Simulation summary

Ga₃AlSb₃As (space group Pm, No. 6) was studied in MACE-MPA-0 (machine-learned potential) (remark: without LO-TO splitting), where its ω_max(Γ) equals 305 1/cm.